- NaVCl6 (R-3): GGA-PBEsol (remark: doubtful: two programs disagree under PBEsol) average volume per atom 26 Å³/atom
- Ag2HgGeSe2Te2 (Fmm2): r²SCAN average volume per atom 29 Å³/atom
- TaCu3 (Fm-3m): LDA average volume per atom 13 Å³/atom
- Y2NiPtC (P4/mmm): GGA-PBEsol average volume per atom 17 Å³/atom